compound  symmetry  system  theory  result
HfSn3S3Se5  Pm  -1.5% biaxial strain in the (001) plane  SevenNet-0+D3(BJ) (machine-learned potential)  E(ε) − E(0) 3.727 meV/atom; average in-plane stress (tensile positive) -1.686 GPa
Hg4Zn4S3Te5  P3m1  +1.2% uniaxial strain along [1-100]  PBEsol  E(ε) − E(0) 0.427 meV/atom; uniaxial stress σ (positive in tension) 0.475 GPa
Ge<sub>3</sub>Si<sub>3</sub>N<sub>8</sub>  C2  uniaxial [001] strain of +0.8%  PBEsol  E(ε) − E(0) 0.394 meV/atom; uniaxial stress σ (positive in tension) 1.552 GPa
Si<sub>2</sub>GeO<sub>6</sub>  C2  biaxially strained by +3.6% in the (001) plane  SevenNet-0 (machine-learned potential)  E(ε) − E(0) 7.414 meV/atom; average in-plane stress (tensile positive) 2.285 GPa
Al<sub>3</sub>In<sub>2</sub>P<sub>2</sub>As<sub>3</sub>  R3m  biaxially strained by -0.5% in the (11-20) plane  GFN1-xTB (tight binding)  E(ε) − E(0) -1.811 meV/atom; average in-plane stress (tensile positive) 0.788 GPa
NaInO  P4/mmm  biaxially strained by +1.5% in the (110) plane  PET-MAD-S 1.6 (machine-learned potential)  E(ε) − E(0) 3.906 meV/atom; average in-plane stress (tensile positive) 2.450 GPa
HfSTe  -  freestanding sheet, biaxial strain ε<sub>∥</sub> = +0.5%  LDA  E(ε) − E(0) 0.060 meV/atom; average in-plane stress σ<sub>2D</sub> (+ tensile, − compressive) 0.330 N/m
Al<sub>8</sub>EuSr  Cmmm  ε<sub>biax</sub> = -4.5% in the (001) plane, all other strains zero  PET-OMat-S (machine-learned potential)  E(ε) − E(0) 44.08 meV/atom; average in-plane stress (tensile positive) -8.072 GPa